amorphous Y0.8Si0.2O1.6 on GaN was studied in dielectric-dependent PBE0 (remark: a learned potential made the glass), where its computed band gap of the dielectric equals 6.27 eV.

a P6222 NbSi2(0001)/Cmce KO(111) stack was studied in r²SCAN+rVV10, where its shortest distance across the interface equals 1.80 Å and its interface dipole equals 2.53 eV.

Within r²SCAN, TaTi on top of a-Al2O3 (remark: a learned potential made the glass) is found to have a work function Φ of the detached electrode of 3.56 eV and an unrelaxed W_ad of 3.44 J/m2.

a P63/mmc GaS(0001)/Fm-3m SnTe(110) stack, fit 2 was studied in r²SCAN+rVV10, where its work per unit area to separate the interface into two free surfaces equals 0.249 J/m2, its shortest distance across the interface equals 3.60 Å and its interface dipole equals -0.0410 eV.

Within r²SCAN+rVV10, a Fm-3m HoS(100)/Fm-3m Cu(111) stack, fit 4 is found to have a work per unit area to separate the interface into two free surfaces of 1.92 J/m2, a shortest distance across the interface of 2.63 Å and a work function of HoS minus that of Cu of -2.52 eV.

a P63/mmc WSe2(0001)/I4/mcm SrS2(112) stack was studied in r²SCAN+rVV10, where its work per unit area to separate the interface into two free surfaces equals 0.402 J/m2, its shortest distance across the interface equals 3.08 Å and its interface dipole equals 0.107 eV.

Pm-3m Ba3SnO(111) on Fm-3m BaF2(111) was studied in r²SCAN+rVV10, where its shortest distance across the interface equals 2.48 Å and its interface dipole equals 0.774 eV.

a Fm-3m HfO2(110)/I-4 ZnGa2S4(100) stack was studied in r²SCAN+rVV10, where its work per unit area to separate the interface into two free surfaces equals 0.312 J/m2, its shortest distance across the interface equals 2.80 Å and its interface dipole equals 0.393 eV.

a Fm-3m SrSe(100)/Ia-3 La2O3(110) stack was studied in r²SCAN+rVV10, where its work per unit area to separate the interface into two free surfaces equals 0.666 J/m2, its shortest distance across the interface equals 2.40 Å and its interface dipole equals 1.31 eV.

a P41212 TeO2(101)/P4/nmm LaOCl(001) stack was studied in r²SCAN+rVV10, where its work per unit area to separate the interface into two free surfaces equals 0.268 J/m2, its shortest distance across the interface equals 3.11 Å and its interface dipole equals -0.210 eV.

a P-4m2 Si3Ge(112) [diamond structure (110)]/F-43m YPtSb(110) junction was studied in r²SCAN+rVV10 with HSE06 band edges, where its E_v(Si3Ge) - E_v(YPtSb) equals -0.707 eV and its E_c(Si3Ge) - E_c(YPtSb) equals -0.524 eV.

the Fm-3m Pt(110)/F-43m LiZnN(110) contact was studied in r²SCAN+rVV10 with HSE06 band edges (remark: this method failed a lab check: a barrier's change between two metals on one substrate), where its Schottky barrier Φ_n equals 0.949 eV and its Schottky barrier Φ_p equals 0.950 eV.

Within r²SCAN, LaTiN2 (space group Pmmn) is found to have a mean atomic volume of 14.0 A^3/atom.

Within r²SCAN+rVV10 with HSE06 band edges, P63mc GaN(10-10) on Pnma YScO3(110) is found to have an E_v(GaN) - E_v(YScO3) of 1.63 eV and an E_c(GaN) - E_c(YScO3) of -1.47 eV.

Within r²SCAN+rVV10 with HSE06 band edges, Pnma Ca2Ge(100) on Pnma SrCaSn(001) is found to have an E_v(Ca2Ge) - E_v(SrCaSn) of 0.0821 eV and an E_c(Ca2Ge) - E_c(SrCaSn) of 0.158 eV.

Within r²SCAN+rVV10 with HSE06 band edges, Cu(001)/TeO2(100) is found to have a Schottky barrier Φ_n of 1.75 eV.